{"formula": "IrF6 adsorbed on Ir(211) precovered with 5.5 H per nm²", "case": "1.09 nm² cell", "xc": "rev-vdW-DF2", "shortest bond from adsorbate F to surface Ir [Å]": 2.16, "longest Ir-F bond length within the adsorbate [Å]": 2.00}